First-principles data

Compound	System	Theory	Remark	Formation energy E_f with respect to gaseous H2O, CH4 and H2 [eV]
COOH adsorbed on Ru(0001) precovered with 0.6 cymene per nm²	1.59 nm² cell, cymene: p-cymene	rev-vdW-DF2	this method missed its lab check on clean surfaces	0.89